{"compound": "rhombohedral La3Ru2", "space_group": "R-3c", "method": "r2SCAN", "average interband contribution to Im(ε) in the 800–2500 nm range": 30}
{"compound": "orthorhombic Ta3Nb3Sn2", "space_group": "Pmm2", "method": "r2SCAN", "average interband contribution to Im(ε) in the 800–2500 nm range": 39}